Calculated properties

Formula  Case  Method  Remark  Product complex (PC) electronic energy relative to infinitely separated reactants [kJ mol⁻¹]
the aqueous cleavage of the Si-O bond of SiF3-OSi(OH)3 (a cluster model of SiO2) by OH⁻  1 further explicit water, etchant at 1 mol/L, associative path  ωB97M-V/SMD//B3LYP-D4  this method missed its lab check; with so few waters the separated reactants lie too high, so the etchant seems too reactive  -180.6
the aqueous cleavage of the Si-H bond of SiH(CH3)2-H (a cluster model of hydrogen-rich SiC or SiCO) by OH⁻  3 further explicit waters, etchant at 1 mol/L, associative path  ωB97M-V/SMD//B3LYP-D4  this method missed its lab check  -99.8
Si-O scission by HF with H$_3$PO$_4$ (aqueous, SiO$_2$ modeled as the cluster Si(OSiH$_3$)(OH)$_2$-OSiH$_3$)  with 3 extra water molecules treated explicitly, 1 mol L⁻¹ preassembled etchant, via an associative pathway  ωB97M-V/SMD//B3LYP-D4  this method missed its lab check  -55.7
H$_3$PO$_4$-assisted hydrolysis of the Si–N bond in the SiCN cluster model Si(OH)$_3$-NHSi(CH$_3$)$_3$ in aqueous solution  associative pathway, 3 additional explicit waters, etchant concentration 1 mol/L  ωB97M-V/SMD//B3LYP-D4  this method missed its lab check  -132.3